Within r²SCAN, an O atom (bonded to 3 In and 1 Ga at 1.87 to 2.38 Å) in amorphous InGaZnO4 (cooled at 270 K/ps) (defect-free, quenched sample 7) (remark: such values missed their lab check; a learned potential made the glass) is found to have a ¹⁷O quadrupolar coupling constant C_Q of 2.89 MHz and an electric-field-gradient (EFG) asymmetry η of 0.29.
An O atom (bonded to 2 In and 1 Ga at 1.86 to 2.16 Å) in non-crystalline In–Ga–Zn oxide with [In]:[Ga]:[Zn] = 3:1:1 (defect-free, quenched sample 2) was studied in HSE06 on r2SCAN geometries (remark: such values missed their lab check; a learned potential made the glass), where its ¹⁷O quadrupolar coupling constant C_Q equals 2.12 MHz.
An O atom (bonded to 2 In and 1 Zn; 4.00 Å from the defect) at interstitial H (charge -1; as a hydroxyl; nearest metals In at 2.3 Å, Zn at 2.5 Å, In at 2.6 Å, Zn at 2.8 Å and In at 2.9 Å) in non-crystalline In–Ga–Zn oxide with [In]:[Ga]:[Zn] = 4:2:3 was studied in LAK on r2SCAN geometries (remark: such values missed their lab check; a learned potential made the glass; metals trap two of the electrons, and in HSE06 such forms are almost never as stable as charge +1; includes a lasting rearrangement of the glass), where its ¹⁷O quadrupolar coupling constant C_Q equals -2.32 MHz.